Calculated properties

We ran HSE06 on Zn4TeS3 (space group I-42m) and found that its calculated band gap is 2.74 eV.

We ran rev-vdW-DF2 on orthorhombic AgTaS3 (space group Cmcm) and found that its calculated band gap is 0.00 eV.

We ran r²SCAN on hexagonal Sc3IrPt2Sn3 (space group P-62m) and found that its calculated band gap is 0.00 eV.

When trigonal LiMg2B (space group P-3m1) is calculated with r²SCAN, the calculated band gap is 0.00 eV.